Computed values

At the HSE06 level, Mn on Al's site in wurtzite AlN (space group P63mc) (charge +2, spin 1, about C3v symmetry, nucleus: Mn with 4 N at 1.80 to 1.81 Å, part of the defect and with the most spin) (remark: not checked against measurements) shows a C_Q(⁵⁵Mn) of 2.37 MHz and an asymmetry parameter of the electric-field-gradient (EFG) tensor of 0.00.